Computed values

Task: estimate the CAM-B3LYP result for C3H3N7O3 [P-1] (+1.6% (100) biaxial strain, out-of-plane dimension fixed).
Answer: theoretical lowest direct bandgap 7.541 eV

Task: estimate the PBEsol result for BaSi7P10 [P1].
Answer: theoretical lowest direct bandgap 0.664 eV

Task: estimate the HSE06 result for Bi2Te3O10 [C2/c].
Answer: theoretical lowest direct bandgap 4.088 eV

Q: What does CAM-B3LYP give for InTl2Br4Cl [I4mm]?
A: The theoretical lowest direct bandgap is 6.672 eV.

Q: What does LDA give for C4H6N2O4 [P-1]?
A: The theoretical lowest direct bandgap is 3.037 eV.

Q: What does LDA give for Zr3SrBaO8 [Cm]?
A: The theoretical lowest direct bandgap is 4.077 eV.

Q: What does HSE06 give for MgCa5Te5S [Cm] (under biaxial strain of +1.5% in the (100) plane)?
A: The theoretical lowest direct bandgap is 2.784 eV, the orientationally averaged effective hole mass (harmonic average) is 0.392 m_e, the energy relative to the unstrained structure is 3.038 meV atom⁻¹ and the mean biaxial stress (tension positive) is 1.099 GPa.

Task: estimate the HSE06 result for double perovskite TaAlSr2O6 [Fm-3m].
Answer: theoretical lowest direct bandgap 5.210 eV and optical transition energy (median) 11.48 eV

Task: estimate the HSE06 result for Cu2Sr2O5 [Pbam] (uniaxially strained by -1.2% along [100]) (remark: doubtful).
Answer: theoretical lowest direct bandgap 0.729 eV

Task: estimate the revM11 result for MgSrSi [Pnma] (uniaxially strained by +1% along [100]).
Answer: theoretical lowest direct bandgap 4.341 eV

Q: What does GW (G0W0@HSE06) give for Al6P3AsSb2 [P3m1] (at the lattice parameters of Ga6P3AsSb2)?
A: The theoretical lowest direct bandgap is 1.704 eV.

Task: estimate the HSE06+D3 result for C6H7FO3 [P1].
Answer: theoretical lowest direct bandgap 6.858 eV

Task: estimate the WC result for CaC2 [I4/mmm] (under biaxial strain of -1.2% in the (110) plane).
Answer: theoretical lowest direct bandgap 2.139 eV

Q: What does LMBJ give for SbAs5S3Se6 [Cm] (uniaxially strained by +1.5% along [100])?
A: The theoretical lowest direct bandgap is 0.915 eV.

Task: estimate the r2SCAN result for SnBa4Ge3O12 [P1] (+2% (001) biaxial strain, out-of-plane dimension fixed).
Answer: theoretical lowest direct bandgap 3.543 eV

Task: estimate the HSE12s result for NiCaCl6 [R-3].
Answer: theoretical lowest direct bandgap 2.060 eV and orientationally averaged effective hole mass (harmonic average) 2.250 m_e